r2SCAN+rVV10 gives the reaction SiH2(NEt2)2 → C8H21N2Si* + H* (by C-H scission; SiH2(NEt2)2 = bis(diethylamino)silane) at a full inhibitor layer of butanethiol (bound by BuSH → C4H9S* + ½ H2; 6.1 per nm²), less one molecule per cell, on bare Cu(111) (1.48 nm² cell) (remark: an unconfirmed saddle) a Bader charge of the reacting Cu atom at the transition state of 0.18 e, a Bader charge of the reacting C atom at the transition state of -0.19 e and a Bader charge of the reacting H atom at the transition state of -0.12 e.